| formula | space group | system | functional | remark | result | experiment |
|---|---|---|---|---|---|---|
| PbCdTe2 | R-3m | (11-20) surface, 4.5 Å film | PBE | - | ionisation energy 4.94 eV | - |
| tetragonal In3As2Sb | I-4m2 | (100) surface plane, d_slab = 8.8 Å | PBEsol | - | EA 4.03 eV | - |
| Sc3TiN4 | Pm-3m | - | LDA | - | average DOS within approximately ±0.4 eV of the Fermi level 0.163 states/eV per atom | - |
| orthorhombic ordered Si0.5Ge0.5 | Pmma | - | HSE03 | - | calculated band-gap energy 0.79 eV | Si0.5Ge0.5 (alloy, amorphous): optical gap 1.45 eV (film, hydrogenated a-Si,Ge:H, about 50 at.% Ge, glow discharge, Tauc plot) |
| Sn2Se3S | - | sheet | PBE | - | ionisation energy 6.02 eV | - |
| monoclinic MgGeO3 | C2/m | (100) surface plane, d_slab = 6.2 Å | HSE06 | - | ionisation energy 9.20 eV | - |
| rhombohedral ordered Hf0.5Zr0.5C | R-3m | germanium atom occupying a carbon lattice site, 1/32 substitution | PBEsol | doubtful: the k-mesh, or the interpolation on it, may be too coarse | average DOS within approximately ±0.4 eV of the Fermi level 0.117 states/eV per atom | - |
| WMoN2 | P63/mmc | neutral O interstitial, 32-atom cell | PBE | - | greatest distance moved by any host atom 0.318 angstrom | - |